First-principles data

Crystal  Symmetry  Case  Method  Result
wurtzite AlN  P63mc  Au on Al's site, charge 0, spin 1, about C1 symmetry  HSE06  total net spin on aluminum atoms 0.06 electrons; total net spin on gold atoms 0.63 electrons; total net spin on nitrogen atoms 1.31 electrons
α-aluminium oxide  -  rhodium replacing aluminum, q = +2, S = 1, approximate C1 symmetry  PBEsol on HSE06 geometries  total net spin on aluminum atoms 0.04 electrons; total net spin on oxygen atoms 1.01 electrons; total net spin on rhodium atoms 0.95 electrons